Simulation summary

compound  symmetry  system  method  Ru off-site displacement Δr [Å]
3C-SiC  F-43m  Ru on Si's site, neutral  r2SCAN  0.00
α-aluminum(III) oxide  R-3c  Al-site Ru, charge -1  r2SCAN  0.08